{"compound": "CaScAgAu", "space_group": "P4mm", "method": "r²SCAN", "calculated SOC-corrected band gap [eV]": 0.00}
{"compound": "Ga₂CaSb₂", "space_group": "R3̄m", "method": "r2SCAN+rVV10", "calculated SOC-corrected band gap [eV]": 0.00}
{"compound": "Pd3GaSn2", "space_group": "Cmcm", "method": "r²SCAN", "calculated SOC-corrected band gap [eV]": 0.00}
{"compound": "InIr₂Ba₂", "space_group": "C2/c", "method": "r²SCAN", "calculated SOC-corrected band gap [eV]": 0.00}
{"compound": "La5Ga2Sn2", "space_group": "Cmce", "method": "r²SCAN", "calculated SOC-corrected band gap [eV]": 0.00}
{"compound": "ZnCdMg₃₀O₃₂", "space_group": "P4/mmm", "method": "HSE", "calculated SOC-corrected band gap [eV]": 5.30}
{"compound": "Al₅Ir₂", "space_group": "P6₃/mmc", "method": "r²SCAN", "calculated SOC-corrected band gap [eV]": 0.00}
{"compound": "Mg5RhAu2", "space_group": "Pbam", "method": "r²SCAN", "calculated SOC-corrected band gap [eV]": 0.00}
{"compound": "AlPtTa₆", "space_group": "Pm3̄", "method": "r²SCAN", "calculated SOC-corrected band gap [eV]": 0.00}
{"compound": "InZrSb", "space_group": "P4/nmm", "method": "r2SCAN+rVV10", "calculated SOC-corrected band gap [eV]": 0.00}
{"compound": "Al₅Pt₃Mg₂", "space_group": "Cmc2₁", "method": "r²SCAN", "calculated SOC-corrected band gap [eV]": 0.00}
{"compound": "Zr2NiPt9", "space_group": "P4/mmm", "method": "r²SCAN", "calculated SOC-corrected band gap [eV]": 0.00}
{"compound": "Zn₅Au₄Mg", "space_group": "C2/m", "method": "r²SCAN", "calculated SOC-corrected band gap [eV]": 0.00}
{"compound": "Sc₆SbAs₅", "space_group": "C2/m", "method": "HSE", "calculated SOC-corrected band gap [eV]": 0.00}
{"compound": "Be₂Hf", "space_group": "P6/mmm", "method": "r²SCAN", "calculated SOC-corrected band gap [eV]": 0.00}
{"compound": "Zr12TaIn3", "space_group": "P4/mmm", "method": "r²SCAN", "calculated SOC-corrected band gap [eV]": 0.00}
{"compound": "Zr3RuIr2", "space_group": "Cmmm", "method": "r²SCAN", "calculated SOC-corrected band gap [eV]": 0.00}
{"compound": "BiAuMg₄", "space_group": "Pmc2₁", "method": "r²SCAN", "calculated SOC-corrected band gap [eV]": 0.00}
{"compound": "CuNi₃La₂Sb₄", "space_group": "P4̄m2", "method": "r²SCAN", "calculated SOC-corrected band gap [eV]": 0.00}
{"compound": "PtPb₂CaO₆", "space_group": "Cmmm", "method": "r²SCAN", "calculated SOC-corrected band gap [eV]": 0.00}
{"compound": "Hg₃Ba₂Sb₂", "space_group": "C2/m", "method": "HSE", "calculated SOC-corrected band gap [eV]": 0.00}
{"compound": "Pa₃AcO₈", "space_group": "R3̄m", "method": "r²SCAN", "calculated SOC-corrected band gap [eV]": 0.00}
{"compound": "Bi₃SnPt", "space_group": "C2/m", "method": "r2SCAN+rVV10", "calculated SOC-corrected band gap [eV]": 0.00}
{"compound": "Pt₂V₃Ta₃", "space_group": "Pmm2", "method": "r²SCAN", "calculated SOC-corrected band gap [eV]": 0.00}